Simulation summary

formula & space group & system & theory & remark & result \\
\hline
NiAl & Pm-3m & free-standing 1.21 nm thick (110) film, 6 atomic layers, with 8.6 F atoms/nm² adsorbed in an ordered layer on the top face & RPBE on rescaled r²SCAN geometries & - & density of states at the Fermi level (per atom of the conductor) 0.548 states/(eV atom) \\
dehydrated a-SiO$_{2}$ surface carrying free OH groups (1.4 per nm²) alongside strained, exposed Si atoms & - & C atom (bonded to N and 2 C; C-N 1.38 Å, C-C 1.40 Å) of intact adsorbed benzotriazole, adsorbed at an areal density of 0.69/nm² & r²SCAN on r²SCAN+rVV10 geometries & one small patch, and a learned potential made the glass; the surface is metastable, as it has a lower form & Bader charge of C (ground state) 0.26 e; Bader charge of C (with the core hole, counting its charge) -0.80 e; adsorbate's gain of Bader electrons with the core hole (which overstates the charge transfer) 0.11 \\
gas-phase EI fragmentation IrOI$_{2}$ + e⁻ → [IrOI]⁺ + I + 2e⁻ & - & - & PBE0-D3(BJ)//ωB97X-D3(BJ) & not checked against measurements; includes a large, rough spin-orbit shift; a ground state's spin is unsure & thermochemical threshold energy at 0 K 11.61 eV \\
HF$_{2}$⁻-mediated Sc–N bond scission in the ScN model cluster Sc(OH)$_{2}$(H$_{2}$O)-NHSc(OH)$_{2}$(H$_{2}$O) in water & - & microsolvated by 3 extra waters, 1 mol/L etchant, metal binds the entering ligand first & PBE0-D3(BJ)/SMD//B3LYP-D4 & this method missed its lab check; the change with temperature is unreliable; the metal has fewer neighbors than in many solids, so may react far more easily than its film; the metal may hold too few waters; ωB97M-V's barriers on metals are below measured ones; forms with a further bridge, which can be much lower, were left out & log10 of the Eyring rate per bond in s⁻¹ (80 °C, 1 mol/L of etchant) 6.3 \\
amorphous silicon oxycarbide with 9% C and no H (modelled as Si42C10O64) & - & reaction Si-C + H2O → Si-OH + H-C of one molecule with one Si-C bond, at one 1.94 Å bond picked for a low transition state, with the attacked Si bonded to 3 O and 1 C, and the leaving C to 4 Si at angles of 106°, 110° and 114° to the bond & transition-state theory on r²SCAN+rVV10 & not checked against measurements; the glass is a bond-switching model; no tunnelling or back reaction & log10 of the prefactor in s⁻¹ (including the zero-point term, 25 °C) 12.0; log10 of the rate constant in s⁻¹ (once the molecule is beside the bond, 400 °C) 4.1; log10 of the rate per bond in s⁻¹ (in equilibrium with the gas at 1 bar, 400 °C) 1.1; log10 of the prefactor in s⁻¹ (including the zero-point term, 400 °C) 11.7; log10 of the rate constant in s⁻¹ (once the molecule is beside the bond, 900 °C) 7.2; log10 of the rate per bond in s⁻¹ (in equilibrium with the gas at 1 bar, 900 °C) 2.8 \\
gas-phase ion-pair formation e⁻ + AlH(NMe3) → AlH⁻ + NMe3⁺ + e⁻ & - & - & r²SCAN-D4//ωB97X-D3(BJ) & not checked against measurements & thermochemical threshold energy at 0 K 7.83 eV \\
the gas-phase reaction Rh(EtCp)(CO)2 + NH3 → Rh(NH2)(CO)2 + EtCpH & - & - & transition-state theory on PBE0-D3(BJ) & not checked against measurements; the saddle lies below the separated products; the barrier from the reactants' complex may be much higher & log10 of the rate per molecule in s⁻¹ under 100 Pa of the co-reactant (200 °C) -11.2; log10 of the rate per molecule in s⁻¹ under 100 Pa of the co-reactant (300 °C) -8.7; log10 of the rate per molecule in s⁻¹ under 100 Pa of the co-reactant (400 °C) -7.0 \\
Ir (iridium) & Fm-3m & three-layer twin on (111), two-interface total & PBEsol on r²SCAN geometries & not checked against measurements & fault energy 350 mJ/m² \\
conversion of surface-bound RhCl(CO)$_{2}$ and AlH$_{3}$ into surface-bound AlH$_{3}$Cl and Rh(CO)$_{2}$ on Rh(111) & - & - & rev-vdW-DF2 & this method puts whole depositions too far uphill & reaction energy (each species adsorbed separately) -0.82 eV \\
CoAl (cobalt monoaluminide) & Pm-3m & O at a vacancy trap on the Al sublattice, O coordinated by 1 Co and 4 Al, one Co displaced from its own site onto the Al sublattice, vacancy formation energy included, O referenced to O$_{2}$ gas and removed Al to elemental Al & PBEsol on rescaled r²SCAN geometries & not checked against measurements; run without spin, though r2SCAN would give the crystal moments; run without spin, though it lies lower with spin & solution energy (without zero-point energy) 1.08 eV; solution energy (with zero-point energy from r2SCAN) 1.10 eV \\
the reaction Mo(CO)* → Mo* + CO* on Mo/N-terminated β-Mo2N(001) & - & - & harmonic transition-state theory on r²SCAN+rVV10//rev-vdW-DF2 & the same calculation in rev-vdW-DF2 missed its lab check on barriers; an earlier saddle may be higher & log10 of the forward rate constant in s⁻¹ (200 °C) 7.1; log10 of the forward rate constant in s⁻¹ (300 °C) 8.2; log10 of the forward rate constant in s⁻¹ (400 °C) 8.9; log10 of the backward rate constant in s⁻¹ (300 °C, per site at unit coverages) 10.1 \\
O-site N dopant in amorphous InGaZnO (In/Ga/Zn = 4/2/3) & - & oxygen position formerly bound to zinc (1.90 Å) and indium (2.05, 2.19 Å), electron chemical potential at the CBM, atomic references ½N$_{2}$ and ½O$_{2}$ & DD-PBE0 & a learned potential made the glass; not checked against measurements, and a related check on crystals missed; one site in one model; may include the glass's own relaxation & formation energy (charge +1) 5.40 eV; formation energy (charge -1) 3.56 eV \\